Calculated properties

- a free-standing (112) film of 7 cation layers cut from tetragonal (P42/nmc) HfO2, indexed on a 3.6 × 3.6 × 5.2 Å cell, bare: HSE06 on r2SCAN+rVV10 geometries (remark: not checked against measurements; the k-mesh can miss a band edge) electron affinity from the bulk CBM, averaged over both surfaces 1.67 eV
- m-ZrO2 (111) slab in vacuum (P21/c, 5 cation layers), with 3 HCl taken up on each face per 49 Å² cell: one-shot HSE06 on r2SCAN+rVV10 orbitals and geometries (remark: not checked against measurements; sensitive to the arrangement of H; the k-mesh can miss a band edge) electron affinity χ (two-surface average) 4.24 eV